Simulation summary

## orthorhombic Yb$_{2}$BeSi$_{3}$ (Fmmm)
r2SCAN results
imaginary part of the interband dielectric function at 0.5 eV: 44
imaginary part of the interband dielectric function at 0.75 eV: 37
imaginary part of the interband dielectric function at 1 eV: 18
imaginary part of the interband dielectric function at 1.25 eV: 16
imaginary part of the interband dielectric function at 1.5 eV: 13
imaginary part of the interband dielectric function at 2 eV: 14

## orthorhombic YAuSi (Pmmm)
r2SCAN results
imaginary part of the interband dielectric function at 3 eV: 13
imaginary part of the interband dielectric function at 5 eV: 9.2